Compound  Case  Theory  Remark  Activation energy from the adsorbed reactant [eV]
MoI4(a) → MoI3(a) + I(a) on the Mo(110) surface with a preadsorbed hydrogen density of 10.7 atoms/nm²  1.12 nm² cell  r2SCAN+rVV10//rev-vdW-DF2  the same calculation in rev-vdW-DF2 missed its lab check on clean surfaces' barriers; it may split as it lands; the barrier may be too high, as the path starts above the reactants' lowest state  0.85